DFT results

α-aluminum oxide in R-3c, rhombohedral, pair made of an yttrium atom occupying an aluminum lattice site and a hafnium atom occupying an aluminum lattice site (Y_Al–Hf_Al), charge -1, atom: Y with 6 O at 2.08 to 2.36 Å, part of the defect by DFT (r2SCAN) => Y Bader charge q (ground state) 1.98 e